Simulation summary

According to MACE-MPA-0 (machine-learned potential), Ru9Nb2Ta [P-3m1] has an elastic constant C44 of 93.54 GPa.
According to MACE-MPA-0 (machine-learned potential), Cs2GeCS [P-6m2] (remark: without LO-TO splitting) has a highest zone-center phonon frequency of 357 cm-1.
According to r2SCAN meta-GGA, the (110) face of AlCoRuNb [P4mm] (8.7 Å thick film) (remark: doubtful) has a density of states within about 0.2 eV of the Fermi level of 0.457 states/eV per atom.
At the r2SCAN meta-GGA level, Sn2AuSb2 [C2/c] shows a density of states within about 0.2 eV of the Fermi level of 0.384 states/eV per atom.
At the SevenNet-0 (machine-learned potential) level, a neutral chromium vacancy in chromium diselenide [P63/mmc] (in-plane strain: +1% biaxial, plane: (0001), cell size: 24 atoms, μ_Se at the Se-rich limit) (remark: doubtful: it includes the strain energy of another functional's geometry) shows a formation energy of 1.26 eV.
According to DFT (PBEsol), the (100) face of Ni2Fe3 [C2/m] (11.3 Å thick film) (remark: doubtful) has a spin polarisation near the Fermi level of -42.29 %.
At the DFT (PBE) level, the (100) face of CdBaSbF [P4/nmm] (7.0 Å thick film) shows an ionization energy of 3.24 eV.
At the PET-OMAD-S (machine-learned potential) level, indium replacing cadmium in CdZn3Se4 [P-43m] (1-in-4 replacement) shows a substitution energy of 0.46 eV.